According to PBEsol, a 2D slab of TaGaOCl₄ (C2, #5) (3 monolayers) has a hole effective mass (harmonic mean over directions) of 0.617 m_0.
According to rev-vdW-DF2, TlInCdGeSe₄ (I222, #23) (remark: doubtful: the gap is so narrow that the bands may be inverted) has a hole effective mass (harmonic mean over directions) of 0.507 m_0.
According to PBEsol, radium zirconium oxide (Ra₂ZrO₄) (I4/mmm, #139) has a hole effective mass (harmonic mean over directions) of 1.197 m_0, a polycrystalline shear modulus in the Voigt-Reuss-Hill approximation of 51.31 GPa, a Hill Young's modulus EH of 133.0 GPa, a c11 of 214.0 GPa and a c12 of 60.82 GPa.
At the rev-vdW-DF2 level, Ag₂CdSiS₃Te (Cm, #8) shows a hole effective mass (harmonic mean over directions) of 0.801 m_0.
According to optPBE-vdW, manganese aluminum silicide (MnAlSi) (I4mm, #107) (remark: doubtful) has a hole effective mass (harmonic mean over directions) of 1.128 m_0.
At the BEEF-vdW level, Pb₃CdSeTe₃ (Cm, #8) shows a hole effective mass (harmonic mean over directions) of 0.286 m_0.
According to r2SCAN+D3(BJ), ordered Hf₀.₈Zr₀.₂S₀.₂Se₁.₈ (Cm, #8) has a hole effective mass (harmonic mean over directions) of 0.567 m_0 and an alloy formation enthalpy from the Cm parent compounds Hf₅SSe₉ and Zr₅SSe₉ of 1.565 meV/atom.
According to PBEsol, a 2D slab of ordered PbS₀.₅Te₀.₃₇₅Se₀.₁₂₅ has a hole effective mass (harmonic mean over directions) of 0.268 m_0 and an E_mix (reference: Pb₂SSe and Pb₂STe sheets of the same type) of 0.380 meV/atom.
According to r2SCAN+D3(BJ), a 2D slab of As₂OS₂ (P1, #1) (1 ML) has a hole effective mass (harmonic mean over directions) of 1.470 m_0.
At the r²SCAN level, Rb₂BaCd₂Se₃S (Cm, #8) (remark: doubtful) shows a hole effective mass (harmonic mean over directions) of 0.998 m_0.
At the TASK level, SrPt₄Sb₄P₂ (Cc, #9) (remark: doubtful) shows a hole effective mass (harmonic mean over directions) of 0.454 m_0.
According to r²SCAN, Mg₂GaPN₄ (Pmn2₁, #31) (remark: doubtful) has a hole effective mass (harmonic mean over directions) of 1.569 m_0.
According to PBEsol, Cs₂MgBr₂Cl₂ (I4/mmm, #139) has a hole effective mass (harmonic mean over directions) of 1.760 m_0, a polycrystalline shear modulus in the Voigt-Reuss-Hill approximation of 8.38 GPa, a Hill Young's modulus EH of 21.93 GPa, a c11 of 37.57 GPa, a c12 of 14.92 GPa and a c13 of 8.99 GPa.
At the LDA level, LuMoN3 (R3c) (remark: doubtful) shows a hole effective mass (harmonic mean over directions) of 1.784 m_0.
According to r2SCAN+SOC, lanthanum tungsten nitride (La₂WN₄) (Fddd, #70) (remark: doubtful) has a hole effective mass (harmonic mean over directions) of 1.370 m_0.
At the r2SCAN+rVV10 level, strontium selenide (SrSe₃) (P4̄2₁m, #113) shows a hole effective mass (harmonic mean over directions) of 1.161 m_0 and a median photon energy of the optical transitions of 4.215 eV.